Simulation summary

In3PAsSb (Pm), +1% biaxial strain in the (001) plane; r2SCAN; largest As–ligand distance in the first coordination shell 2.708 angstrom; strain perpendicular to the (001) plane -0.570 %